First-principles data

formula  symmetry  case  measured  functional  ΔEf [eV atom⁻¹]
Os8Ni8Ta6Si7  Fm-3m, cubic  no spin  -  r²SCAN  -0.35
Pt2CuO4  P42/mmc, tetragonal  -  -  r²SCAN  -0.61
titanium(IV) oxide (TiO2)  C2/m, monoclinic  -  TiO2 (phase not stated): formation enthalpy = -944.7 kJ/mol (298 K)  r²SCAN  -3.26
Mo3Zn2O8  R3m, rhombohedral  no spin  -  r²SCAN  -1.89
dititanium trisulfide (Ti2S3)  R-3c, rhombohedral  -  -  r²SCAN  -1.58
V2O3F  Cmcm  -  -  r2SCAN+U  -2.67
MnFeSiO4  Cmc21  -  -  HSE06  -2.20
Ga2BaSe4  Cccm, orthorhombic  -  -  r²SCAN  -1.28